Computed values

compound, theory, remark, result
"gallium antimonide/In₀.₁₂₅Al₀.₁₂₅Ga₀.₇₅Sb interface, coherently strained to (001)-oriented GaSb", HSE06 with spin–orbit coupling, -, barrier height for electrons going from GaSb to In₀.₁₂₅Al₀.₁₂₅Ga₀.₇₅Sb 0.0401 eV; barrier height for holes going from GaSb to In₀.₁₂₅Al₀.₁₂₅Ga₀.₇₅Sb 0.00457 eV; calculated bandgap of GaSb 0.589 eV; calculated bandgap of In₀.₁₂₅Al₀.₁₂₅Ga₀.₇₅Sb 0.634 eV
"sodium antimonate/BiSc₀.₇₅Ga₀.₂₅O₃ interface, coherently strained to (001)-oriented SrTiO₃", a dielectric-dependent hybrid with spin–orbit coupling, this method failed a lab check: barrier for electrons, barrier height for electrons going from NaSbO3 to BiSc0.75Ga0.25O3 1.86 eV